DFT results

Si: silicon with 2 C and 2 O added, structure 16d729 / DFT-r2SCAN / E − E_initial -2.51 eV